Within rev-vdW-DF2, an ordered monolayer of the amine C12H27N (R-NH2 → RNH2*, R = dodecyl) on pristine W(110) (remark: this kind of calculation missed its lab check) is found to have a packing density with the lowest energy per molecule (out of 3.54, 4.04 and 4.72) of 3.54 molecules/nm². Within r2SCAN+rVV10 on rev-vdW-DF2 geometries, an ordered monolayer of the carboxylic acid C9H18O2 (R-COOH → RCOO* + ½ H2, R = octyl) on pristine Cu(100) (remark: this kind of calculation missed its lab check) is found to have a packing density with the lowest energy per molecule (out of 3.94, 4.51 and 5.26) of 3.94 molecules/nm². Within rev-vdW-DF2, an ordered monolayer of the aminosilane C16H37NSi (O-H* + R-SiMe2(NMe2) → O-SiMe2R* + HNMe2, R = dodecyl) on α-quartz SiO2(0001) with 9.7 geminal silanols per nm² (remark: this kind of calculation missed its lab check) is found to have a packing density with the lowest energy per molecule (out of 1.95, 2.44 and 3.25) of 1.95 molecules/nm². Within r2SCAN+rVV10 on rev-vdW-DF2 geometries, an ordered monolayer of the amine C4H11N (R-NH2 → RNH2*, R = butyl) on bare Cu2O(111) surface (remark: this kind of calculation missed its lab check; a non-stoichiometric surface may be more stable; at one density or more, not every molecule is bonded to the surface; at one density or more, includes a rearrangement of the surface) is found to have a packing density with the lowest energy per molecule (out of 3.23 and 4.84) of 3.23 molecules/nm². Within rev-vdW-DF2, an ordered monolayer of the carboxylic acid C9H18O2 (R-COOH → RCOO* + H*, R = octyl, H* on a surface anion) on bare m-HfO2(001) surface (remark: this kind of calculation missed its lab check; at one density or more, includes a rearrangement of the surface) is found to have a packing density with the lowest energy per molecule (out of 2.53 and 3.79) of 2.53 molecules/nm². Within r2SCAN+rVV10 on rev-vdW-DF2 geometries, an ordered monolayer of the sulfonic acid C8H18O3S (R-SO3H → RSO3* + H*, R = octyl, H* on a surface anion) on bare m-ZrO2(-111) surface (remark: this kind of calculation missed its lab check) is found to have a packing density with the lowest energy per molecule (out of 2.25 and 4.51) of 2.25 molecules/nm². Within optB88-vdW on rev-vdW-DF2 geometries, an ordered monolayer of the carboxylic acid C12H24O3 (R-COOH → RCOO* + H*, R = 11-hydroxyundecyl, H* on a surface anion) on clean (0001) facet of α-phase Al2O3 (remark: this kind of calculation missed its lab check) is found to have a packing density with the lowest energy per molecule (out of 2.56, 3.41 and 5.11) of 3.41 molecules/nm². Within rev-vdW-DF2, an ordered monolayer of the amine C8H19N (R-NH2 → RNH2*, R = octyl) on pristine Mo(110) (remark: this kind of calculation missed its lab check) is found to have a packing density with the lowest energy per molecule (out of 3.58, 4.09 and 4.77) of 3.58 molecules/nm².